DFT results

Dy2Sm2Mn13C4 (Cmmm) was studied in DFT (PBE), where its mean atomic volume equals 14.4 Å^3/atom.

MnK2PI (Ima2, orthorhombic) ((100)-plane biaxial strain: +3%, cell clamped out of plane) was studied in DFT (PBE) (remark: not the ground state; doubtful: the gap is so narrow that the bands may be inverted), where its electron effective mass equals 0.90 m_0.